Relaxed structures from a DFT study of Co on Mo's site beside O on S's site in free-standing monolayer 2H-MoS2

They can include metastable forms and reference structures, such as a clean host or a free molecule. Learned potentials proposed many of the starting structures, and made any amorphous part.

A slab (CoMo35OS71, charge +2, net moment 1 μB), relaxed in r2SCAN+rVV10:
108
Lattice="19.0338 0 0 -9.5169 16.4837 0 0 0 19" pbc="T T F"
S -0.001 1.783 7.884
S 9.516 12.799 7.948
S 3.138 1.848 7.973
S 6.333 1.843 7.992
S 9.517 1.84 7.999
S 12.7 1.843 7.992
S 15.895 1.848 7.973
S -1.594 4.577 7.962
S 1.593 4.576 7.962
S 4.763 4.574 7.986
S 7.931 4.575 8
S 11.102 4.575 8
S 14.27 4.574 7.986
S -3.178 7.322 7.982
S 0 7.336 7.965
S 3.177 7.322 7.982
S 6.347 7.316 7.993
S 9.516 7.314 7.997
S 12.686 7.316 7.993
S -4.763 10.067 7.986
S -1.589 10.077 7.982
S 1.589 10.077 7.982
S 4.762 10.067 7.985
S 7.931 10.056 7.983
S 11.102 10.056 7.983
S -6.338 12.808 7.964
S -3.172 12.823 7.98
S 0 12.829 7.986
S 3.171 12.823 7.979
S 6.337 12.808 7.964
S -7.963 15.567 7.966
S -4.76 15.572 7.969
S -1.588 15.58 7.99
S 1.588 15.58 7.99
S 4.76 15.572 7.969
S 7.962 15.566 7.965
Co 9.516 16.406 9.372
Mo 3.153 -0.001 9.513
Mo 6.329 0.011 9.541
Mo 12.704 0.011 9.541
Mo -1.491 2.744 9.5
Mo 1.489 2.743 9.501
Mo 4.726 2.746 9.545
Mo 14.307 2.746 9.545
Mo 0 5.494 9.512
Mo 3.173 5.483 9.534
Mo 15.86 5.483 9.534
Mo -1.586 8.238 9.534
Mo 1.585 8.238 9.534
Mo 4.76 8.236 9.545
Mo 14.273 8.236 9.545
Mo -3.178 10.992 9.539
Mo -0.001 10.992 9.538
Mo 3.177 10.992 9.539
Mo 6.355 10.987 9.537
Mo 9.516 10.986 9.532
Mo 12.678 10.987 9.537
Mo -4.77 13.74 9.528
Mo -1.592 13.744 9.541
Mo 1.591 13.744 9.541
Mo 4.769 13.74 9.528
Mo 7.931 13.734 9.501
Mo 11.102 13.734 9.501
Mo 6.364 16.482 9.514
Mo 9.517 0.008 9.55
Mo 7.922 2.747 9.557
Mo 11.111 2.747 9.557
Mo 6.34 5.488 9.554
Mo 9.516 5.489 9.559
Mo 12.693 5.488 9.554
Mo 7.93 8.235 9.551
Mo 11.102 8.235 9.551
O 0 1.973 10.578
S -8.04 15.653 10.968
S 8.04 15.653 10.968
S 3.082 1.829 11.078
S 6.317 1.834 11.105
S 9.516 1.833 11.113
S 12.716 1.833 11.106
S 15.951 1.83 11.078
S -1.558 4.555 11.073
S 1.558 4.555 11.073
S 4.742 4.571 11.105
S 7.925 4.575 11.116
S 11.108 4.575 11.116
S 14.291 4.571 11.106
S -3.166 7.317 11.095
S 0 7.317 11.085
S 3.165 7.317 11.094
S 6.341 7.322 11.109
S 9.516 7.323 11.113
S 12.692 7.322 11.109
S -4.764 10.075 11.096
S -1.588 10.072 11.092
S 1.587 10.072 11.092
S 4.763 10.075 11.096
S 7.935 10.074 11.1
S 11.098 10.074 11.1
S -6.361 12.838 11.082
S -3.183 12.826 11.093
S 0 12.826 11.095
S 3.182 12.827 11.093
S 6.36 12.838 11.082
S 9.517 12.838 11.071
S -4.788 15.572 11.081
S -1.597 15.574 11.1
S 1.597 15.574 11.099
S 4.788 15.572 11.081

A slab (CoMo35OS71, net moment 1 μB), relaxed in r2SCAN+rVV10:
108
Lattice="19.0338 0 0 -9.5169 16.4837 0 0 0 19" pbc="T T F"
S 7.853 15.481 7.849
S -6.333 12.81 7.946
S 6.296 12.768 7.93
S 9.517 12.778 7.913
S -7.948 15.556 7.904
S 9.525 1.84 8.017
S 12.724 1.844 8.014
S 3.131 1.884 8.021
S 6.332 1.85 8.017
S 15.954 1.857 8.028
S -1.564 4.544 8.036
S 1.586 4.563 8.031
S 4.759 4.581 8.019
S 7.935 4.572 8.019
S 11.117 4.569 8.018
S 14.296 4.564 8.018
S -3.165 7.313 8.005
S 0 7.328 7.999
S 3.168 7.317 8.002
S 6.343 7.308 8.004
S 9.524 7.305 8.002
S 12.7 7.306 8.004
S 7.924 10.041 7.969
S 11.112 10.048 7.973
S -4.756 10.064 7.986
S -1.59 10.075 7.992
S 1.577 10.072 7.99
S 4.742 10.05 7.981
S -3.173 12.828 7.982
S -0.008 12.829 7.99
S 3.15 12.815 7.974
S -4.763 15.588 7.968
S -1.589 15.584 8
S 1.584 15.581 7.999
S 4.743 15.57 7.967
S 0.024 1.651 8.086
Co 9.411 16.118 9.227
Mo 7.899 13.7 9.442
Mo 3.164 0.032 9.513
Mo 12.704 0.002 9.548
Mo 7.933 8.232 9.548
Mo 11.11 8.233 9.549
Mo -3.179 10.996 9.541
Mo -0.006 10.997 9.546
Mo 3.167 10.989 9.538
Mo 6.338 10.972 9.52
Mo 9.514 10.977 9.506
Mo 12.682 10.994 9.526
Mo -4.777 13.747 9.521
Mo -1.595 13.746 9.545
Mo 1.583 13.74 9.543
Mo 4.753 13.723 9.512
Mo 11.093 13.743 9.459
Mo 6.369 16.454 9.499
Mo 6.329 0.007 9.551
Mo 9.517 0.004 9.562
Mo 7.931 2.746 9.575
Mo 11.124 2.741 9.574
Mo 14.326 2.739 9.576
Mo -1.439 2.752 9.626
Mo 1.521 2.773 9.616
Mo 4.739 2.76 9.579
Mo -3.163 5.488 9.571
Mo 0.007 5.515 9.574
Mo 3.177 5.502 9.574
Mo 6.347 5.491 9.573
Mo 9.526 5.486 9.571
Mo 12.705 5.483 9.572
Mo -4.755 8.24 9.554
Mo -1.585 8.248 9.555
Mo 1.584 8.248 9.555
Mo 4.755 8.237 9.553
O 0.02 2.158 10.755
S 8.027 15.593 10.902
S -8.1 15.694 10.887
S 9.506 12.84 11.023
S 3.118 1.822 11.13
S 6.331 1.827 11.124
S 9.526 1.827 11.126
S 12.727 1.82 11.122
S 15.965 1.793 11.117
S -1.563 4.603 11.147
S 4.757 4.585 11.135
S 7.937 4.577 11.13
S 11.117 4.573 11.129
S 14.298 4.566 11.13
S -3.169 7.333 11.115
S 3.172 7.34 11.118
S 6.348 7.332 11.114
S 9.523 7.329 11.112
S 12.696 7.328 11.114
S 0 7.35 11.12
S -4.77 10.088 11.095
S -1.594 10.088 11.102
S 1.584 10.086 11.102
S 4.759 10.079 11.094
S 7.935 10.081 11.081
S 11.096 10.085 11.083
S -3.195 12.834 11.089
S -0.006 12.829 11.1
S 3.178 12.823 11.088
S 6.353 12.82 11.056
S -6.386 12.855 11.061
S -4.801 15.57 11.082
S -1.6 15.571 11.108
S 1.597 15.567 11.106
S 4.792 15.551 11.07
S 1.585 4.616 11.151

A slab (CoMo35OS71, net moment 3 μB), relaxed in r2SCAN+rVV10:
108
Lattice="19.0338 0 0 -9.5169 16.4837 0 0 0 19" pbc="T T F"
S 0 1.933 7.825
S 3.141 1.836 8.008
S 6.333 1.836 8.047
S 12.699 1.836 8.045
S 15.893 1.836 8.007
S -1.605 4.61 7.992
S 1.604 4.61 7.993
S 4.763 4.576 8.039
S 14.27 4.577 8.038
S -3.18 7.335 8.039
S 3.179 7.334 8.039
S 0 7.354 8.017
S -1.589 10.083 8.045
S 1.588 10.083 8.045
S -6.344 12.809 8.041
S -3.171 12.821 8.047
S -0.001 12.827 8.05
S 3.17 12.82 8.046
S 6.344 12.809 8.039
S 9.517 12.805 8.031
S -7.943 15.561 8.013
S -4.755 15.562 8.033
S 4.754 15.562 8.031
S 7.944 15.561 8.012
S 9.516 1.835 8.059
S 7.931 4.576 8.061
S 11.102 4.576 8.06
S 6.347 7.322 8.058
S 9.516 7.319 8.064
S 12.686 7.322 8.058
S -4.761 10.072 8.052
S 4.76 10.071 8.051
S 7.93 10.063 8.055
S 11.103 10.063 8.056
S -1.587 15.573 8.052
S 1.586 15.573 8.051
Co -0.001 0.158 9.47
Mo -1.493 2.758 9.498
Mo 1.492 2.758 9.499
Mo 0 5.506 9.548
Mo 6.332 0.005 9.599
Mo 9.516 0.003 9.609
Mo 12.701 0.005 9.597
Mo 4.724 2.744 9.589
Mo 7.92 2.745 9.613
Mo 11.113 2.744 9.612
Mo 14.309 2.744 9.586
Mo -3.172 5.492 9.582
Mo 3.171 5.492 9.584
Mo 6.338 5.488 9.611
Mo 9.516 5.489 9.62
Mo 12.695 5.488 9.61
Mo -4.757 8.24 9.608
Mo -1.586 8.243 9.591
Mo 1.585 8.244 9.591
Mo 4.756 8.24 9.608
Mo 7.929 8.236 9.617
Mo 11.104 8.236 9.617
Mo -3.175 10.991 9.605
Mo 0 10.993 9.602
Mo 3.174 10.991 9.604
Mo 6.345 10.987 9.606
Mo 9.517 10.986 9.607
Mo 12.688 10.987 9.607
Mo -4.763 13.737 9.595
Mo -1.589 13.74 9.605
Mo 1.588 13.74 9.605
Mo 4.763 13.737 9.594
Mo 7.944 13.73 9.58
Mo 11.089 13.73 9.581
Mo -6.378 16.461 9.562
Mo 6.377 16.461 9.561
O -0.001 1.964 10.565
S 3.059 1.829 11.1
S 15.973 1.829 11.099
S -1.554 4.548 11.102
S 1.553 4.548 11.103
S -0.001 7.313 11.135
S 6.355 12.833 11.149
S -7.994 15.63 11.075
S -4.787 15.577 11.138
S 4.786 15.577 11.136
S 7.993 15.63 11.072
S 6.308 1.832 11.156
S 9.517 1.831 11.167
S 12.726 1.832 11.154
S 4.734 4.564 11.153
S 7.922 4.572 11.171
S 11.112 4.572 11.17
S 14.299 4.564 11.151
S -3.162 7.315 11.151
S 3.161 7.316 11.152
S 6.337 7.32 11.169
S 9.517 7.321 11.175
S 12.696 7.319 11.168
S -4.758 10.074 11.164
S -1.586 10.07 11.155
S 1.585 10.071 11.155
S 4.757 10.074 11.163
S 7.93 10.075 11.167
S 11.103 10.074 11.168
S -6.356 12.833 11.15
S -3.179 12.826 11.158
S 0 12.824 11.16
S 3.179 12.826 11.157
S 9.516 12.834 11.151
S -1.597 15.573 11.159
S 1.597 15.573 11.158

A slab (CoMo35OS71, net moment 1 μB), relaxed in r2SCAN+rVV10:
108
Lattice="19.0338 0 0 -9.5169 16.4837 0 0 0 19" pbc="T T F"
S -0.038 1.954 7.675
S 15.822 1.866 7.865
S -1.624 4.648 7.869
S 1.606 4.579 7.927
S 14.241 4.604 7.943
S 0.004 7.357 7.936
S 4.738 15.564 7.921
S 7.942 15.583 7.881
S 3.125 1.762 8.03
S 6.307 1.823 8.026
S 9.489 1.836 8.002
S 12.663 1.842 7.958
S 4.753 4.545 8.004
S 7.912 4.571 8.015
S 11.076 4.585 7.993
S 3.183 7.321 7.979
S 6.344 7.316 8.01
S 9.506 7.327 8.015
S 12.669 7.34 7.995
S -3.19 7.355 7.957
S -4.765 10.086 8.005
S -1.588 10.091 7.98
S 1.596 10.082 7.976
S 4.772 10.071 7.992
S 7.946 10.074 8.016
S 11.101 10.079 8.027
S -3.179 12.828 8.019
S -0.001 12.828 7.989
S 3.178 12.822 7.973
S 6.368 12.819 7.969
S 9.571 12.833 8.042
S -1.602 15.57 8.011
S 1.575 15.574 7.978
S -6.352 12.839 8.068
S -4.803 15.56 8.074
S -8.079 15.635 8.24
Co 18.721 0.355 9.149
Mo -1.549 2.78 9.345
Mo 15.876 0.018 9.42
Mo 1.459 2.726 9.435
Mo 12.703 0.01 9.509
Mo 11.096 2.749 9.541
Mo 14.282 2.762 9.479
Mo -0.017 5.499 9.455
Mo 3.159 5.477 9.526
Mo 12.68 5.497 9.535
Mo 15.851 5.501 9.485
Mo -4.759 8.24 9.543
Mo -1.584 8.241 9.513
Mo 1.586 8.239 9.519
Mo 0.009 10.99 9.536
Mo 3.182 10.994 9.535
Mo 6.353 11 9.548
Mo 1.597 13.743 9.534
Mo 7.954 13.743 9.519
Mo 4.776 13.756 9.509
Mo 9.518 0.002 9.552
Mo 4.705 2.729 9.578
Mo 7.907 2.743 9.572
Mo 6.325 5.483 9.567
Mo 9.503 5.491 9.566
Mo 4.754 8.238 9.551
Mo 7.922 8.24 9.571
Mo 11.096 8.24 9.571
Mo -6.336 10.975 9.586
Mo -3.164 10.985 9.558
Mo 9.52 10.992 9.588
Mo -4.742 13.721 9.612
Mo -1.577 13.734 9.562
Mo -3.175 16.482 9.584
Mo -7.904 13.716 9.687
Mo -6.374 16.432 9.693
O -0.05 1.875 10.384
S 8.154 15.737 10.829
S 15.951 1.845 10.969
S -1.574 4.53 10.994
S 1.514 4.526 11.021
S 4.824 15.606 11.037
S 3.021 1.847 11.118
S 6.309 1.834 11.134
S 9.519 1.831 11.11
S 12.724 1.839 11.065
S 4.716 4.57 11.115
S 7.915 4.574 11.125
S 11.107 4.573 11.103
S 14.293 4.569 11.058
S -3.159 7.304 11.071
S -0.005 7.298 11.052
S 3.149 7.309 11.089
S 6.326 7.321 11.12
S 9.508 7.32 11.125
S 12.696 7.314 11.106
S -4.737 10.049 11.119
S -1.567 10.054 11.091
S 1.594 10.066 11.085
S 4.758 10.082 11.101
S 7.915 10.076 11.125
S 11.103 10.062 11.14
S -3.135 12.799 11.136
S 0.025 12.817 11.099
S 3.197 12.838 11.079
S 6.357 12.868 11.079
S -1.566 15.565 11.121
S 1.616 15.577 11.086
S -6.295 12.766 11.183
S 9.485 12.834 11.157
S -4.707 15.55 11.172
S -7.764 15.466 11.325

A slab (CoMo35OS71, charge +1), relaxed in r2SCAN+rVV10:
108
Lattice="19.0338 0 0 -9.5169 16.4837 0 0 0 19" pbc="T T F"
S -6.324 12.791 7.926
S 6.324 12.791 7.926
S 9.517 12.767 7.898
S -7.923 15.524 7.869
S 7.923 15.523 7.868
S -0.001 1.703 8.047
S 6.317 1.848 8.001
S 9.517 1.841 8.002
S 12.716 1.848 8
S 3.096 1.867 8.015
S 15.936 1.866 8.013
S -1.578 4.563 8.018
S 1.578 4.561 8.019
S 4.749 4.568 8.004
S 7.926 4.569 8.003
S 11.108 4.569 8.003
S 14.284 4.568 8.004
S -3.17 7.317 7.988
S 0 7.333 7.982
S 3.169 7.317 7.988
S 6.34 7.304 7.988
S 9.517 7.301 7.987
S 12.694 7.304 7.989
S 7.924 10.039 7.957
S 11.109 10.039 7.957
S -4.754 10.059 7.969
S -1.586 10.076 7.975
S 1.585 10.076 7.975
S 4.753 10.058 7.968
S -3.168 12.825 7.963
S 0 12.833 7.974
S 3.167 12.825 7.962
S -4.766 15.581 7.959
S -1.591 15.586 7.985
S 1.59 15.586 7.984
S 4.766 15.581 7.958
Co 9.516 16.202 9.208
Mo 7.936 13.72 9.44
Mo 11.097 13.72 9.44
Mo 6.322 0.01 9.535
Mo 9.517 0.007 9.546
Mo 12.711 0.01 9.535
Mo -1.586 8.25 9.539
Mo 1.586 8.249 9.539
Mo 4.758 8.238 9.539
Mo 7.929 8.229 9.535
Mo 11.104 8.229 9.535
Mo 14.276 8.238 9.539
Mo -3.178 10.995 9.524
Mo 0 10.999 9.529
Mo 3.177 10.995 9.523
Mo 6.35 10.982 9.509
Mo 9.517 10.972 9.495
Mo 12.683 10.982 9.51
Mo -4.773 13.736 9.503
Mo -1.592 13.746 9.529
Mo 1.592 13.746 9.529
Mo 4.772 13.736 9.503
Mo -6.387 16.474 9.498
Mo 6.387 16.474 9.497
Mo 4.718 2.745 9.566
Mo 7.919 2.743 9.56
Mo 11.115 2.743 9.56
Mo 14.316 2.744 9.565
Mo -1.477 2.773 9.606
Mo 1.473 2.773 9.61
Mo -3.173 5.495 9.557
Mo 0 5.519 9.557
Mo 3.174 5.495 9.557
Mo 6.338 5.484 9.558
Mo 9.517 5.483 9.557
Mo 12.696 5.484 9.558
O -0.001 2.192 10.755
S -8.076 15.647 10.89
S 8.077 15.646 10.889
S -6.377 12.838 11.045
S 6.376 12.837 11.044
S 9.517 12.83 11.018
S 3.081 1.812 11.115
S 6.316 1.824 11.111
S 9.517 1.827 11.112
S 12.717 1.823 11.111
S 15.952 1.812 11.114
S -1.575 4.617 11.132
S 1.575 4.618 11.132
S 4.747 4.573 11.12
S 7.926 4.573 11.116
S 11.107 4.573 11.116
S 14.287 4.572 11.119
S -3.172 7.338 11.102
S 3.172 7.339 11.102
S 6.343 7.327 11.101
S 9.517 7.325 11.1
S 12.69 7.327 11.102
S 0 7.355 11.104
S -4.768 10.084 11.08
S -1.591 10.09 11.086
S 1.591 10.09 11.085
S 4.767 10.084 11.08
S 7.936 10.077 11.071
S 11.098 10.077 11.071
S -3.19 12.831 11.074
S 0 12.832 11.084
S 3.19 12.831 11.074
S -4.805 15.562 11.06
S -1.602 15.571 11.091
S 1.602 15.571 11.091
S 4.805 15.563 11.059

A slab (CoMo35OS71, charge +1, net moment 2 μB), relaxed in r2SCAN+rVV10:
108
Lattice="19.0338 0 0 -9.5169 16.4837 0 0 0 19" pbc="T T F"
S -0.001 1.931 7.83
S 3.136 1.842 8.001
S 6.33 1.836 8.04
S 12.704 1.836 8.04
S 15.898 1.841 8.002
S -1.604 4.615 7.989
S 1.603 4.612 7.989
S 4.762 4.577 8.031
S 14.271 4.577 8.032
S -3.18 7.336 8.034
S 3.179 7.336 8.034
S 0 7.358 8.012
S -4.765 10.073 8.047
S -1.591 10.087 8.04
S 1.59 10.087 8.04
S 4.764 10.073 8.047
S -6.353 12.812 8.031
S -3.178 12.826 8.042
S 0 12.833 8.044
S 3.177 12.826 8.042
S 6.352 12.812 8.032
S 9.516 12.779 8.026
S -8.012 15.578 8.049
S -4.776 15.565 8.025
S -1.593 15.578 8.046
S 1.592 15.578 8.046
S 4.775 15.564 8.025
S 8.01 15.576 8.049
S 9.517 1.835 8.051
S 7.93 4.573 8.053
S 11.103 4.573 8.053
S 6.346 7.318 8.051
S 9.517 7.312 8.057
S 12.687 7.317 8.051
S 7.93 10.052 8.051
S 11.103 10.052 8.051
Co 0.001 0.051 9.481
Mo -1.489 2.762 9.497
Mo 1.489 2.76 9.499
Mo 0 5.51 9.545
Mo 6.319 0.008 9.592
Mo 9.516 0.006 9.603
Mo 12.714 0.008 9.592
Mo 4.72 2.745 9.582
Mo 7.919 2.743 9.606
Mo 11.114 2.742 9.606
Mo 14.314 2.745 9.583
Mo -3.173 5.493 9.579
Mo 3.172 5.493 9.578
Mo 6.337 5.484 9.604
Mo 9.517 5.483 9.613
Mo 12.696 5.484 9.605
Mo -1.586 8.247 9.586
Mo 1.585 8.247 9.586
Mo 4.758 8.239 9.603
Mo 7.929 8.228 9.612
Mo 11.104 8.228 9.612
Mo 14.275 8.239 9.603
Mo -3.179 10.995 9.599
Mo -0.001 10.998 9.597
Mo 3.178 10.995 9.6
Mo 6.351 10.986 9.603
Mo 9.517 10.969 9.605
Mo 12.682 10.986 9.603
Mo -4.778 13.741 9.59
Mo -1.593 13.745 9.599
Mo 1.592 13.745 9.599
Mo 4.776 13.741 9.59
Mo 7.952 13.706 9.582
Mo 11.08 13.706 9.581
Mo -6.387 16.476 9.557
Mo 6.387 16.474 9.558
O -0.001 1.96 10.559
S -8.061 15.654 11.033
S 8.06 15.653 11.033
S 3.059 1.834 11.101
S 6.305 1.833 11.15
S 12.728 1.833 11.15
S 15.975 1.834 11.1
S -1.553 4.553 11.099
S 1.553 4.552 11.099
S 4.734 4.565 11.148
S 14.299 4.565 11.148
S -3.163 7.318 11.147
S 0 7.318 11.132
S 3.162 7.317 11.146
S -1.587 10.076 11.149
S 1.586 10.076 11.149
S -4.807 15.58 11.133
S 4.806 15.579 11.133
S 9.517 1.831 11.161
S 7.922 4.568 11.165
S 11.112 4.568 11.165
S 6.336 7.314 11.164
S 9.517 7.313 11.17
S 12.697 7.314 11.164
S -4.761 10.074 11.159
S 4.76 10.074 11.159
S 7.928 10.062 11.165
S 11.106 10.061 11.165
S -6.361 12.833 11.153
S -3.185 12.831 11.151
S -0.001 12.83 11.153
S 3.184 12.831 11.151
S 6.36 12.833 11.154
S 9.517 12.807 11.157
S -1.603 15.578 11.151
S 1.602 15.578 11.151

A slab (CoMo35OS71, charge +1), relaxed in HSE06:
108
Lattice="18.902 0 0 -9.451 16.3696 0 0 0 19" pbc="T T F"
S -6.28 12.702 7.936
S 6.28 12.701 7.936
S 9.451 12.675 7.905
S -7.86 15.415 7.873
S 7.86 15.415 7.872
S 6.272 1.835 8.008
S 9.451 1.828 8.009
S 12.63 1.835 8.008
S 3.069 1.852 8.027
S 15.833 1.853 8.026
S -1.568 4.537 8.025
S 1.568 4.537 8.025
S 4.715 4.536 8.012
S 7.871 4.537 8.01
S 11.031 4.537 8.01
S 14.187 4.535 8.013
S -3.148 7.268 7.996
S 0 7.286 7.99
S 3.148 7.268 7.996
S 6.296 7.254 7.996
S 9.451 7.25 7.994
S 12.606 7.254 7.996
S -4.72 9.989 7.977
S -1.575 10.008 7.983
S 1.575 10.008 7.983
S 4.72 9.989 7.976
S 7.869 9.969 7.965
S 11.033 9.97 7.966
S -3.145 12.735 7.971
S 0 12.744 7.983
S 3.145 12.735 7.971
S -4.73 15.472 7.968
S -1.579 15.478 7.993
S 1.579 15.478 7.993
S 4.73 15.472 7.968
S 0 1.704 8.06
Co 9.45 16.079 9.206
Mo 7.886 13.624 9.44
Mo 11.015 13.624 9.44
Mo 6.279 0.01 9.535
Mo 9.451 0.007 9.546
Mo 12.623 0.01 9.535
Mo -4.725 8.182 9.539
Mo -1.575 8.195 9.539
Mo 1.575 8.195 9.539
Mo 4.725 8.182 9.539
Mo 7.875 8.171 9.535
Mo 11.027 8.171 9.535
Mo -3.155 10.919 9.525
Mo 0 10.924 9.53
Mo 3.155 10.919 9.524
Mo 6.305 10.905 9.51
Mo 9.451 10.895 9.496
Mo 12.597 10.906 9.51
Mo -4.738 13.641 9.505
Mo 4.737 13.641 9.504
Mo -1.581 13.65 9.529
Mo 1.581 13.65 9.529
Mo -6.342 16.351 9.501
Mo 6.343 16.351 9.5
Mo 4.685 2.725 9.566
Mo 7.863 2.724 9.559
Mo 11.039 2.724 9.559
Mo 14.217 2.725 9.566
Mo -1.467 2.768 9.609
Mo 1.466 2.768 9.61
Mo 6.294 5.446 9.557
Mo 9.451 5.445 9.556
Mo 12.609 5.446 9.558
Mo -3.15 5.459 9.558
Mo 0 5.486 9.558
Mo 3.151 5.459 9.558
O 0.001 2.189 10.748
S -8.009 15.532 10.892
S 8.009 15.53 10.891
S -6.333 12.747 11.036
S 6.333 12.746 11.036
S 9.451 12.739 11.012
S 3.06 1.802 11.107
S 6.273 1.811 11.103
S 9.451 1.815 11.103
S 12.629 1.811 11.103
S 15.842 1.801 11.107
S 4.714 4.542 11.111
S 7.872 4.541 11.107
S 11.03 4.541 11.107
S 14.188 4.541 11.111
S -1.563 4.595 11.128
S 1.564 4.596 11.128
S -3.15 7.29 11.094
S 0 7.308 11.097
S 3.151 7.29 11.094
S 6.3 7.276 11.093
S 9.451 7.273 11.091
S 12.602 7.276 11.093
S -4.734 10.014 11.073
S -1.58 10.021 11.079
S 1.58 10.021 11.079
S 4.734 10.014 11.073
S 7.881 10.006 11.063
S 11.021 10.006 11.063
S -3.167 12.741 11.067
S 0 12.743 11.077
S 3.167 12.741 11.067
S -4.766 15.453 11.054
S -1.59 15.464 11.083
S 1.59 15.464 11.083
S 4.767 15.453 11.054

A slab (CoMo35OS71, charge +1, net moment 2 μB), relaxed in HSE06:
108
Lattice="18.902 0 0 -9.451 16.3696 0 0 0 19" pbc="T T F"
S -0.004 1.95 7.838
S 3.116 1.835 8.011
S 6.286 1.825 8.05
S 15.797 1.82 8.021
S 4.73 4.548 8.042
S 14.174 4.544 8.04
S -1.594 4.598 7.996
S 1.595 4.592 7.998
S -3.159 7.29 8.042
S 0 7.315 8.02
S 3.158 7.29 8.042
S -1.58 10.021 8.048
S 1.578 10.02 8.049
S -6.304 12.718 8.038
S 6.3 12.715 8.042
S 9.447 12.687 8.037
S -4.742 15.459 8.035
S 4.731 15.45 8.036
S 9.451 1.823 8.06
S 12.618 1.823 8.051
S 7.876 4.541 8.061
S 11.027 4.54 8.061
S 6.302 7.267 8.06
S 9.45 7.26 8.065
S 12.6 7.266 8.059
S -4.731 10.003 8.054
S 4.728 10.001 8.056
S 7.873 9.98 8.061
S 11.027 9.98 8.058
S -3.156 12.738 8.05
S -0.002 12.745 8.053
S 3.151 12.735 8.053
S -7.946 15.457 8.051
S -1.583 15.471 8.055
S 1.578 15.47 8.056
S 7.93 15.455 8.063
Co 0.008 0.052 9.491
Mo -1.467 2.768 9.503
Mo 1.49 2.757 9.5
Mo 0 5.483 9.547
Mo 6.276 0.008 9.594
Mo 9.449 0.007 9.604
Mo 12.623 0.007 9.596
Mo 4.688 2.728 9.585
Mo 7.865 2.724 9.607
Mo 11.038 2.723 9.607
Mo 14.217 2.727 9.585
Mo 6.294 5.447 9.606
Mo 9.451 5.445 9.613
Mo 12.61 5.446 9.604
Mo -3.152 5.46 9.579
Mo 3.151 5.461 9.58
Mo -4.727 8.184 9.602
Mo -1.576 8.195 9.587
Mo 1.574 8.194 9.588
Mo 4.725 8.183 9.604
Mo 7.874 8.169 9.613
Mo 11.028 8.169 9.612
Mo -3.157 10.92 9.599
Mo -0.002 10.924 9.598
Mo 3.154 10.918 9.602
Mo 6.302 10.906 9.606
Mo 9.452 10.889 9.605
Mo 12.595 10.907 9.602
Mo -4.743 13.645 9.59
Mo 1.578 13.65 9.601
Mo 4.736 13.643 9.595
Mo 7.889 13.595 9.586
Mo 11.011 13.61 9.58
Mo -1.583 13.651 9.6
Mo 6.324 16.344 9.567
Mo -6.344 16.365 9.559
O -0.01 1.974 10.552
S -7.994 15.523 11.036
S 7.971 15.525 11.047
S 3.04 1.827 11.096
S 6.263 1.821 11.143
S 12.641 1.822 11.143
S 15.869 1.818 11.091
S -1.543 4.539 11.097
S 1.545 4.534 11.095
S 4.702 4.536 11.141
S 14.201 4.534 11.141
S -3.142 7.272 11.139
S -0.001 7.276 11.126
S 3.14 7.271 11.141
S -1.578 10.009 11.143
S 1.573 10.008 11.144
S -6.313 12.739 11.145
S -3.163 12.743 11.144
S -0.003 12.742 11.147
S 3.156 12.739 11.147
S 9.451 12.713 11.147
S -4.773 15.472 11.126
S -1.593 15.471 11.145
S 1.586 15.471 11.146
S 4.756 15.464 11.135
S 9.451 1.819 11.154
S 7.868 4.537 11.158
S 11.036 4.537 11.157
S 6.292 7.263 11.157
S 9.451 7.261 11.162
S 12.61 7.263 11.156
S -4.727 10.004 11.151
S 4.724 10.002 11.154
S 7.873 9.989 11.158
S 11.03 9.989 11.157
S 6.307 12.734 11.151
